harmonic transition-state theory on r2SCAN+rVV10//rev-vdW-DF2 gives the reaction BH2OC(CF3)(CHC(CF3)(O))* → BHOC(CF3)(CHC(CF3)(O))* + H* on Rh(211) (remark: the same calculation in rev-vdW-DF2 missed its lab check on barriers; a lower, chelated state may have been missed; the slab's lower magnetic state isn't used) a 200 °C forward rate constant, log10(k/s⁻¹) of 10.9, a 300 °C forward rate constant, log10(k/s⁻¹) of 11.4 and a 400 °C forward rate constant, log10(k/s⁻¹) of 11.7.
harmonic transition-state theory on r2SCAN+rVV10//rev-vdW-DF2 predicts that the elementary step *CH2CHCHC → *CHCHCHC + *H on the Ni/Si-terminated (010) facet of NiSi in the cell setting with b < a < c (remark: the same calculation in rev-vdW-DF2 missed its lab check on barriers) has a 200 °C forward rate constant, log10(k/s⁻¹) of 4.9, a 300 °C forward rate constant, log10(k/s⁻¹) of 6.3 and a 400 °C forward rate constant, log10(k/s⁻¹) of 7.4.
TASK predicts that an interstitial H atom near the interface of a GeO2 layer on Ge(110) (Δz = 7.7 Å into Ge from interface 1, 2 Ge bonded in the +1 state, 1 Ge in the -1 state) (remark: one site in one model; a metastable level in HSE06; the same calculation in HSE06 missed its lab check) has a thermodynamic transition level ε(+1/0) relative to the Ge valence band maximum of 0.52 eV.
PBEsol ΔSCF on r2SCAN+rVV10 geometries gives a surface Al atom (bonded to 4 Al, and to C of the adsorbate; 0.4 Å above the adsorbate-free surface's top heavy atom; one of 2 alike) beside the adsorbed product of the step Et* → CH2=CH2* + H* (earlier: Et is adsorbed alone) on bare Al(111) surface (surface coverage 0.91 nm⁻²) (remark: its lab check passed, but had no case like this; the product may have lower forms) a BE(Al 2p3/2) relative to the Fermi edge with single-line experimental calibration of 72.66 eV and an Al 2p3/2 relative binding energy (substrate line set to zero) of 0.02 eV.
PBEsol on HSE06 geometries gives interstitial silicon in 4H-CSi (space group P63mc, hexagonal) (4H polytype, charge +1, spin 1/2, about C1 symmetry, nucleus: C with 5 Si at 1.86 to 2.04 Å, 2.0 Å from the atom with the most spin) (remark: this charge is never the stable one; probably depends on the cell's size; sensitive to the k-mesh) a site spin magnetisation (Voronoi-cell integration) of 0.026 electrons.
r2SCAN gives monolayer GeS in the SnS structure (at -4% biaxial strain, in a form that is relaxed from a start with the two planes slid opposite ways, and the metals close together between the chalcogens, on the polar form's lattice) (remark: not checked against measurements; the gap closes away from the polar form, so it's sensitive to the k-mesh) a total energy minus that of the polar form of 106.95 meV per 4-atom cell.
RPBE//rev-vdW-DF2 gives the CoH(PF3)4* → CoH(PF3)3* + PF3* step on Si-terminated CoSi2(111) already holding 2.7 N(CH3)2* per nm² (periodic surface cell of 1.49 square nanometres) (remark: the reactant is unbound in this method, so this means little) an activation barrier relative to the adsorbed reactant of 1.81 eV.
r2SCAN+rVV10 gives a 3-atom Cu cluster on bare C54 TiSi2, (001) face (energetically lowest form found, including reactive binding to the surface) (remark: may include a change of the surface itself; it reacts with the surface, and a lower structure may well be missing; the thin slab distorts; the surface is metastable, as it has a lower form) a Σq_Bader over the cluster atoms of -1.42 e and an E_adh, frozen free-cluster reference (positive = bound) of 10.82 eV.
PBEsol on r2SCAN geometries predicts that tin diffusion via vacancies in CW (space group P-6m2, hexagonal) (replacing tungsten, with a tungsten-site vacancy as its partner) (remark: not checked against measurements) has a solute–vacancy binding energy (positive = attractive) of 0.86 eV.
HSE06 on r2SCAN geometries gives a Ga atom (bonded to 4 O; 3.79 Å from the defect) at an O vacancy with one H 3.5 Å away (charge -1; as H on metal; the missing O was bonded to 3 In and 1 Zn; the metals nearest to the vacant site are Zn at 1.5 Å, Zn at 1.7 Å, Zn at 1.8 Å, Zn at 2.4 Å and Zn at 3.2 Å) in amorphous InGaZnO4 (remark: such values missed their lab check; a learned potential made the glass; metals trap two of the electrons, and in HSE06 such forms are almost never as stable as charge +1; includes a lasting rearrangement of the glass) a gallium-71 quadrupolar coupling C_Q of 11.2 MHz.
r2SCAN on r2SCAN+rVV10 geometries predicts that a surface Hf atom (bonded to 3 O and 4 F, and to F of the adsorbate; 2.1 Å below the adsorbate-free surface's top heavy atom) beside intact adsorbed ClF3 on fluorinated monoclinic HfO2(-111), with 18.3 F per nm² (coverage 0.76 per nm²) (remark: the surface is metastable, as it has a lower form; partly dissociated, with a bond stretched by over 18%; a bond of the surface opens) has a ground-state QTAIM charge of Hf of 2.74 e and a Q_Bader of Hf (final state, incl. core-hole charge) of 2.94 e.
r2SCAN+rVV10 predicts that a Pca2_1 HfO2 (111) slab in vacuum (6 cation layers) (polar axis c, with 1 × (OH⁻ added on the positive face and H⁺ added on the negative face), doped with 1 Al for Hf and 1 interstitial H per 45 Å² cell, dopants in the middle layers) (remark: not checked against measurements; sensitive to the arrangement of H; the k-mesh can miss a band edge) has an ionisation energy of the positively polarised face of 6.54 eV, an ionization potential of the negatively polarized surface of 6.22 eV, an electron affinity χ of the positively poled surface of 2.11 eV, an E_ea (negatively polarised face) of 1.78 eV and a calculated VBM–CBM gap (counting any surface states) of 4.43 eV.
PBEsol on HSE06 geometries gives a germanium-on-aluminum substitution adjacent to a magnesium-on-aluminum substitution in α-Al2O3 (space group R-3c, rhombohedral) (charge +1, spin 1/2, about C1 symmetry, nucleus: Al with 6 O at 1.83 to 2.01 Å, 1.85 Å from the atom with the most spin) (remark: HSE06, which gave the structure, may spread the hole too far) an aluminum-27 nuclear quadrupole coupling eQV_zz/h of 3.18 MHz and a site spin magnetisation (Voronoi-cell integration) of -0.004 electrons.
r2SCAN+rVV10 gives the reaction Ge-S + HCl → Ge-Cl + H-S of one molecule with one Ge-S bond in non-crystalline GeS2 (one scissile bond of 2.35 Å selected for a low-lying transition state, with 2 S around the target Ge and 2 Ge around the leaving S, whose other bond is at 83° to it) (remark: a learned potential made the glass; the attacked bond doesn't fully break) a ZPE correction to the barrier measured from the separated reactants (free gas and empty glass) of 0.01 eV and a zero-point energy correction to the reaction energy (relative to the free gas and the empty glass) of 0.06 eV.
B3LYP-D4/C-PCM gives the third transition state in the aqueous cleavage of the Si-Si bond of SiH(SiH3)(OH)-SiH3 (a cluster model of silicon) by HF with H3O⁺ (3 further explicit waters, etchant at 1 mol/L, its parts already together, associative path; at this point: Si-Si breaks and 2 H transfers) a Si-Si bond distance (bond to the leaving group) of 2.829 Å and a magnitude of the imaginary vibrational frequency of 182 cm⁻¹.
r2SCAN gives a Zn atom (bonded to 4 O; 2.52 Å from the defect) at an O vacancy holding one H (charge -1; as H on metal; the missing O was bonded to 2 Ga and 1 Zn; nearest metals Ga at 1.7 Å, Zn at 1.9 Å, Ga at 2.5 Å, Zn at 3.2 Å and Ga at 3.3 Å) in amorphous In-Ga-Zn-O (In:Ga:Zn = 1:3:6) (remark: such values missed their lab check; a learned potential made the glass; it may ionize in a larger cell; metals trap two of the electrons, and in HSE06 such forms are almost never as stable as charge +1; the sign means little, as η is near 1) a C_Q(⁶⁷Zn) of -34.0 MHz and a η (EFG) of 1.